DFT results

DFT (PBE) run on LiNa2Br3 (space group #36) finished: atomic volume = 27.1 Å3/atom
a fit to the RPA's screening (on r²SCAN's bands) run on Hg2BrCl (space group #107) finished: inverse screening length μ = 1.21 Å⁻¹
r2SCAN meta-GGA run on K4RbCsO3 (space group #40) finished: formation energy per atom = -1.12 eV/atom
LAK run on BeSr2P2 (space group #72) finished: atomic volume = 23.6 Å3/atom